{"formula": "GaS", "case": "sheet, +0.8% uniaxial strain along a shortest lattice vector", "xc": "SCAN", "ionization energy [eV]": 6.50}
{"formula": "BiS₃Sb", "case": "2D sheet", "xc": "HSE06@PBE", "remark": "doubtful", "ionization energy [eV]": 6.49}